hexagonal Pd2Si (10-10) contact to wurtz-stannite Cu2HgSiSe4 (110) by r²SCAN+rVV10 with HSE06 band edges (remark: this method failed a lab check: a barrier's change between two metals on one substrate) => electron barrier 0.42 eV, hole barrier 0.62 eV
Ag (001)/Sc2O3 (110) (bixbyite structure) by r²SCAN+rVV10 with HSE06 band edges => electron barrier 2.39 eV
Ta5B6 on 3C-SiC(001) by r²SCAN with HSE06 band edges (remark: this method failed its lab check) => electron barrier 0.97 eV, hole barrier 1.25 eV
antimonene monolayer contacted by Pd (111) by r²SCAN+rVV10 with HSE06 band edges (remark: this method failed a lab check: a barrier's change between two contacts, against spectra) => electron barrier 1.008 eV, hole barrier 0.461 eV
Co in place of Pt at the interface of PtSi(001) on Si(001), 0.84×10¹⁴ per cm² by HSE06 (remark: an idealized interface; the same calculation in r2SCAN failed its lab check) => electron barrier 0.98 eV, hole barrier 0.17 eV
B in place of Si at the interface of CoSi2(001) on Si(001), sevenfold, 1.69×10¹⁴ per cm² by r2SCAN (remark: another sort of site lies lower; an idealized interface; this method failed its lab check) => electron barrier 0.70 eV, hole barrier 0.07 eV
Se in place of Si at the interface of WSi2(110) on Si(111), 1.95×10¹⁴ per cm² by r2SCAN (remark: a lone dopant may differ; an idealized interface; this method failed its lab check) => electron barrier 0.26 eV, hole barrier 0.52 eV
W(110) on TiO2-ended SrTiO3(001) (cubic perovskite structure) by r²SCAN+rVV10 with HSE06 band edges => electron barrier 0.15 eV
GaN (000-1)–Ta2Si interface by r²SCAN with HSE06 band edges (remark: this method failed its lab check) => electron barrier 0.12 eV, hole barrier 3.03 eV
Ga2AsP (001)–Ru2Si interface by r²SCAN with HSE06 band edges (remark: this method failed a lab check: a barrier's change between two contacts on one III–V crystal; this method failed a lab check: a barrier's change between two nitrides or other such compounds on Si or Ge) => electron barrier 1.16 eV, hole barrier 0.65 eV
O-terminated diamond (001)–ScCo interface by r²SCAN with HSE06 band edges (remark: this method failed its lab check) => electron barrier 3.70 eV, hole barrier 1.60 eV
HfSi2 on Si(001), with segregated As by r²SCAN with HSE06 band edges (remark: this method failed its lab check) => electron barrier 0.21 eV, hole barrier 0.91 eV
hexagonal YGa2 (10-11) contact to cubic GaAs (110) by r²SCAN+rVV10 with HSE06 band edges (remark: this method failed a lab check: a barrier's change between two metals on one substrate) => electron barrier 0.25 eV, hole barrier 1.06 eV
monolayer HfSe2 on Pd(110) by r²SCAN+rVV10 with HSE06 band edges (remark: this method failed a lab check: a barrier's change between two contacts, against spectra) => electron barrier 0.403 eV, hole barrier 0.733 eV
tetragonal MoSi2 (001) contact to trigonal B2O3 (01-11) by r²SCAN+rVV10 with HSE06 band edges (remark: this method failed a lab check: a barrier's change between two metals on one substrate) => electron barrier 3.19 eV, hole barrier 5.33 eV
TiN(001)/In0.5Ga0.5As(001) heterojunction with C replacing As at the interface, 1.44 × 10¹⁴ atoms per square centimeter by r2SCAN (remark: the Fermi level reaches a band edge; an idealized interface; this method failed its lab check on Si and Ge) => electron barrier 0.35 eV, hole barrier -0.06 eV